* β-tin silicon, -1.2% axial strain in the [110] direction: r²SCAN average DOS within approximately ±0.2 eV of the Fermi level 0.330 states/eV per atom, mean magnitude of the group velocity on the Fermi surface 13.05 10⁵ m/s, elastic strain energy 1.724 meV per atom, uniaxial stress (tension positive) -3.219 GPa
* Zr2VWSe8, sheet: LDA (remark: not the ground state) average DOS within approximately ±0.2 eV of the Fermi level 0.619 states/eV per atom, spin polarization around the Fermi energy 28.49 %